When a neutral Se-on-S antisite defect (site 2 of 3) in ordered MoS<sub>1.5</sub>Se<sub>0.5</sub> (space group P-3m1, No. 164) (36-atom cell, from the pure elements) is calculated with PBE+D3(BJ), the E<sub>f</sub> is 0.48 eV.